Calculated properties

According to PET-OMAD-S (machine-learned potential), Na2La2Ti3O10 (space group I4/mmm) (+4.5% biaxial strain in the (001) plane) has a ΔE vs. the undeformed cell of 34.40 meV/atom and a half-trace of the in-plane stress tensor (compression negative) of 9.192 GPa. At the PBE level, MgCdCo4O8 (space group F-43m) (-0.75% biaxial strain in the (110) plane) shows a ΔE vs. the undeformed cell of 1.149 meV/atom and a half-trace of the in-plane stress tensor (compression negative) of -2.176 GPa. According to PET-OMat-S (machine-learned potential), BaSr2Ti3O9 (space group P4/mmm) (+3% uniaxial strain along [110]) has a ΔE vs. the undeformed cell of 8.948 meV/atom and a stress along the uniaxial loading direction (positive for tension) of 7.546 GPa. At the PET-MAD-S 1.6+D3(BJ) (machine-learned potential) level, TiO2 (space group P6222) (+4.5% shear strain between [1-100] and [11-20]) shows a ΔE vs. the undeformed cell of 2.061 meV/atom and a shearing stress of 0.753 GPa. According to r2SCAN, Ti2Ni2GeSi (space group P21/m) (-0.5% biaxial strain in the (010) plane) has a ΔE vs. the undeformed cell of 0.649 meV/atom and a half-trace of the in-plane stress tensor (compression negative) of -1.459 GPa. At the optB88-vdW level, Sn3S2Se4 (space group C2/m) (+1% biaxial strain in the (100) plane) shows a ΔE vs. the undeformed cell of 1.065 meV/atom and a half-trace of the in-plane stress tensor (compression negative) of 0.627 GPa. At the MACE-MPA-0 (machine-learned potential) level, NiSi (space group Pmmn) (+1.2% uniaxial strain along [010]) (remark: doubtful: it relaxed to a cell whose proportions differ from the given one's by over 8%) shows a ΔE vs. the undeformed cell of 0.486 meV/atom and a stress along the uniaxial loading direction (positive for tension) of 1.108 GPa. At the PET-OMAD-S (machine-learned potential) level, GeSi6C7 (space group R3m) (-0.5% uniaxial strain along [11-20]) shows a ΔE vs. the undeformed cell of 0.372 meV/atom and a stress along the uniaxial loading direction (positive for tension) of -2.204 GPa.